Computed values

[r2SCAN+rVV10] fluorinated (010)-oriented beta-phase Ga2O3, fluorine areal density 11.6×10¹⁴ cm⁻², ligand transfer F* + AlCl(CH3)2 → Cl* + AlF(CH3)2, which hands Cl to a top Ga atom (originally bonded to 3 F and 2 O), lateral cell area of 1.37 nm² (remark: the ligand ends on another atom; the surface is metastable, as it has a lower form): ΔZPE of reaction (separated reactants → separated products) = 0.00 eV
[r2SCAN+rVV10] MgAl2O4 (amorphous), reaction Al-O + HF → Al-F + H-O of one molecule with one Al-O bond, one representative 1.77 Å bond forming angles of 104°, 115° and 128° at O, with 4 O ligands on the attacked Al and 1 Al and 3 Mg on the leaving O (remark: a learned potential made the glass; other bonds change too; the molecule falls apart with no barrier; the attacked bond doesn't fully break): reaction-energy zero-point correction ΔZPE (free gas and pristine glass as reference) = 0.13 eV